compound	space group	case	functional	remark	result
diamond (carbon)	-	Mg-As pair (Mg_C–As_C), charge 0, spin 1/2, about C3v symmetry, nucleus: C with 4 C at 1.52 to 1.55 Å, 2.79 Å from the atom with the most spin, mean of 3 alike	r2SCAN on HSE06 geometries	in a test radical the isotropic part was over 25% off the all-electron value	carbon-13 contact hyperfine coupling 9.64 MHz; axial component b of the carbon-13 hyperfine tensor (A∥ = a + 2b) 1.83 MHz
4H-silicon carbide	P63mc, No. 186	N-Mg pair (N_C–Mg_Si), 4H polytype, charge 0, spin 1/2, on the hexagonal site of C and the quasi-cubic site of Si, about C1 symmetry, nucleus: C with 4 Si at 1.88 to 1.90 Å, 2.88 Å from the atom with the most spin, the higher in isotropic coupling's size of 2 such	PBEsol on HSE06 geometries	-	carbon-13 contact hyperfine coupling 8.40 MHz; axial component b of the carbon-13 hyperfine tensor (A∥ = a + 2b) 6.49 MHz; net spin within the atom's Voronoi cell 0.060 electrons